DFT results

With PET-OMAD-S (machine-learned potential), we obtain for Sn3SiGe4 (Amm2) a volume of 26.7 Å³ per atom.
Calculations on BaPbF2Cl2 (R-3m) with HSE06@PBE yield a computed smallest direct gap of 5.221 eV.
Calculations on Ta3Ge4Si2 (C222, No. 21) with DFT (r2SCAN) yield a density of states within about 0.2 eV of the Fermi level of 0.348 states/eV per atom.
With DFT (PBE), we obtain for TaGeC2 (P63mc) a formation energy of 0.33 eV per atom.
With DFT (PBE), we obtain for Al3PAs2 (Imm2, No. 44) (remark: doubtful) a mean electron effective mass of 0.33 electron masses.
Calculations on TaO2H (P4/mmm, No. 123) (in the TaO2F lattice) with DFT (PBEsol) yield a computed smallest direct gap of 1.496 eV.
With PBE+D3(BJ), we obtain for WS2 (tungsten disulphide) (P6_3/mmc, No. 194) (ε_biax = -1.2% in the (0001) plane) a computed smallest direct gap of 2.007 eV. In experiments on unstrained WS2 (P63/mmc), the smallest direct gap is 1.98 eV (300 K, A exciton transition energy, exciton binding not added).
With DFT (PBE), we obtain for TmNiGe3 (Cmmm) a lattice constant a of 4.075 Å, a lattice constant b of 21.64 Å and a lattice constant c of 4.064 Å.